DFT results

Calculations on a free-standing (100) film of 6 cation layers cut from polar orthorhombic (Pca21) ZrO2 (polar axis c, 1×2 cell, bare, doped with 1 La for Zr and 1 F for O per 51 Å² cell, dopants in the outermost cation layer) with LDA on r2SCAN+rVV10 geometries (remark: the same calculation in r2SCAN+rVV10 missed its lab check; the doped film is only metastable) yield a La segregation energy with respect to the middle of the slab (negative values favour segregation) of -1.920 eV per La.